With r2SCAN, we obtain for NdP₃O₉ (C222₁, no. 20) a largest harvesting figure of 0.27 GPa.
Calculations on CaRu₂P₂ (I4/mmm, no. 139) with r2SCAN yield a rms displacement along one axis at 0 K (Ca) of 0.051 Å, a rms displacement along one axis at 0 K (Ru) of 0.033 Å and a rms displacement along one axis at 0 K (P) of 0.045 Å.